At the OFR2 level, Y₄PNS₂ [P2/m] shows an electronic density of states near the Fermi level (within about 0.2 eV) of 0.294 states/eV per atom.

According to vdW-DF2, delafossite PdCoO₂ (biaxial ε∥ = -1.2%, (0001) plane) has an electronic density of states near the Fermi level (within about 0.2 eV) of 0.230 states/eV per atom, a mean Fermi velocity ⟨vF⟩ of 3.873 10⁵ m/s, a strain energy Es of 3.505 meV per atom and a mean in-plane normal stress in the tension-positive convention of -4.029 GPa.

According to MS2, CaCuO2 [P4/mmm] has an electronic density of states near the Fermi level (within about 0.2 eV) of 0.172 states/eV per atom and a mean Fermi velocity ⟨vF⟩ of 6.861 10⁵ m/s.

At the GGA-PBEsol level, NbAu₃ [P4/mmm] shows an electronic density of states near the Fermi level (within about 0.2 eV) of 0.555 states/eV per atom, a mean Fermi velocity ⟨vF⟩ of 6.176 10⁵ m/s, a modulus of rigidity (Hill average) of 48.24 GPa, a polycrystalline Young's modulus (Hill) of 133.1 GPa, a single-crystal elastic constant C11 of 235.9 GPa and a single-crystal elastic constant C12 of 146.1 GPa.

At the r²SCAN+SOC level, Tl₃H₂F [Immm] (P = 1.5 GPa) shows an electronic density of states near the Fermi level (within about 0.2 eV) of 0.101 states/eV per atom.

At the HSEsol level, ScZrZn₂ [Amm2] shows an electronic density of states near the Fermi level (within about 0.2 eV) of 0.576 states/eV per atom and a mean Fermi velocity ⟨vF⟩ of 3.372 10⁵ m/s.

According to LDA+U, ZrFe₂Si₂ [I4/mmm] has an electronic density of states near the Fermi level (within about 0.2 eV) of 0.740 states/eV per atom.

According to r²SCAN+D3(BJ)-ATM+SOC, W₄Mo₃ [R3m] has an electronic density of states near the Fermi level (within about 0.2 eV) of 0.451 states/eV per atom.

At the vdW-DF-cx level, Ta2WB2 [P4/mbm] shows an electronic density of states near the Fermi level (within about 0.2 eV) of 0.225 states/eV per atom.

According to HSE, CePdAs [P6₃/mmc] has an electronic density of states near the Fermi level (within about 0.2 eV) of 0.276 states/eV per atom, a DOS spin polarization near EF of 42.70 % and a largest atomic spin magnetic moment of 1.001 μB.

At the DFT-LDA level, LaPt4Al3 [R-3m] shows an electronic density of states near the Fermi level (within about 0.2 eV) of 0.287 states/eV per atom.

At the GGA-PBEsol level, RuCuIn [P4/nmm] shows an electronic density of states near the Fermi level (within about 0.2 eV) of 0.638 states/eV per atom, a modulus of rigidity (Hill average) of 65.20 GPa, a polycrystalline Young's modulus (Hill) of 172.4 GPa, a single-crystal elastic constant C11 of 251.9 GPa, a single-crystal elastic constant C12 of 116.4 GPa and a single-crystal elastic constant C13 of 134.6 GPa.

At the GGA-PBEsol level, Pb₂HgSnS₄ [Pmm2] shows an electronic density of states near the Fermi level (within about 0.2 eV) of 0.138 states/eV per atom.

At the r²SCAN-L level, ZrInZn₂ [P4/mmm] shows an electronic density of states near the Fermi level (within about 0.2 eV) of 0.355 states/eV per atom.

At the OFR2 level, GaBAsSb [Pmm2] (P = 6 GPa) shows an electronic density of states near the Fermi level (within about 0.2 eV) of 0.036 states/eV per atom.

According to BLYP, SrNi₃ZnAl [P2/m] has an electronic density of states near the Fermi level (within about 0.2 eV) of 0.570 states/eV per atom.

According to r²SCAN+SOC, RbCO₃ [R-3c] (biaxial ε∥ = -3.6%, (11-20) plane) (remark: doubtful: the average over energy may be far from the value at the Fermi level itself, and can even change the other way) has an electronic density of states near the Fermi level (within about 0.2 eV) of 1.100 states/eV per atom.

According to rMS-RPBEl, HfIrPtNi [Pmmm] (fixed TiIrPtNi cell) has an electronic density of states near the Fermi level (within about 0.2 eV) of 0.526 states/eV per atom, a mean Fermi velocity ⟨vF⟩ of 3.644 10⁵ m/s, a DOS spin polarization near EF of -25.11 % and a largest atomic spin magnetic moment of 0.390 μB.

According to GGA-PBEsol, Pd₂In [Fd-3m] has an electronic density of states near the Fermi level (within about 0.2 eV) of 0.722 states/eV per atom, a modulus of rigidity (Hill average) of 21.55 GPa, a polycrystalline Young's modulus (Hill) of 61.41 GPa, a single-crystal elastic constant C11 of 152.0 GPa, a single-crystal elastic constant C12 of 128.9 GPa and a single-crystal elastic constant C44 of 32.64 GPa.

According to optB86b-vdW, BaAu2BAs [I4mm] has an electronic density of states near the Fermi level (within about 0.2 eV) of 0.313 states/eV per atom.

At the r²SCAN+rVV10 level, ZnMoN₂ [P6₃mc] (+3% (10-10) biaxial strain, out-of-plane dimension fixed) shows an electronic density of states near the Fermi level (within about 0.2 eV) of 0.035 states/eV per atom, a strain energy Es of 36.79 meV per atom and a mean in-plane normal stress in the tension-positive convention of 17.38 GPa.

According to MS2, Cr₂O [P-3m1] (remark: not the ground state; doubtful) has an electronic density of states near the Fermi level (within about 0.2 eV) of 1.025 states/eV per atom and a mean Fermi velocity ⟨vF⟩ of 2.958 10⁵ m/s.

At the HSE level, Sc₃As₂S [P-3m1] shows an electronic density of states near the Fermi level (within about 0.2 eV) of 0.245 states/eV per atom.

At the rVV10 level, Au₂Ni₃ [I4/mmm] (P = 3 GPa) shows an electronic density of states near the Fermi level (within about 0.2 eV) of 1.176 states/eV per atom, a DOS spin polarization near EF of -47.65 % and a largest atomic spin magnetic moment of 0.494 μB.

According to vdW-DF-C09, BaZn₂SiGe [Imm2] has an electronic density of states near the Fermi level (within about 0.2 eV) of 0.262 states/eV per atom.

According to r²SCAN, NbPtAl₂ [P4/mmm] (uniaxial [001] strain of -1.5%) has an electronic density of states near the Fermi level (within about 0.2 eV) of 0.461 states/eV per atom, a mean Fermi velocity ⟨vF⟩ of 4.575 10⁵ m/s, a strain energy Es of 0.027 meV per atom and a σ_uniaxial (tensile > 0) of -0.070 GPa.

According to HSE, Rh₂PtCuAl₄ [C222] has an electronic density of states near the Fermi level (within about 0.2 eV) of 0.240 states/eV per atom, a modulus of rigidity (Hill average) of 90.50 GPa, a polycrystalline Young's modulus (Hill) of 233.3 GPa, a Hill-averaged Poisson ratio of 0.289, a polycrystalline longitudinal sound velocity of 5.914 km/s and a transverse sound velocity vt of the polycrystalline aggregate of 3.222 km/s.

According to HSE, Mn₂RhB₂ [Cmmm] (under +1.5% shear between [010] and [001]) has an electronic density of states near the Fermi level (within about 0.2 eV) of 0.219 states/eV per atom, a DOS spin polarization near EF of 36.56 %, a largest atomic spin magnetic moment of 3.775 μB, a strain energy Es of 1.016 meV per atom and a τ of 2.027 GPa.

According to GGA-PBEsol, InMnVH₆ [P312] has an electronic density of states near the Fermi level (within about 0.2 eV) of 0.233 states/eV per atom, a DOS spin polarization near EF of 61.83 %, a modulus of rigidity (Hill average) of 13.25 GPa, a polycrystalline Young's modulus (Hill) of 36.44 GPa, a single-crystal elastic constant C11 of 74.89 GPa and a single-crystal elastic constant C12 of 56.38 GPa.

According to HSE, Hf₆PtAl₂ [P-62m] has an electronic density of states near the Fermi level (within about 0.2 eV) of 0.565 states/eV per atom.

At the WC level, WPt₃ [I4/mmm] shows an electronic density of states near the Fermi level (within about 0.2 eV) of 0.698 states/eV per atom and a mean Fermi velocity ⟨vF⟩ of 4.204 10⁵ m/s.

According to mBEEF, TaZnBi [I4/mmm] has an electronic density of states near the Fermi level (within about 0.2 eV) of 0.331 states/eV per atom.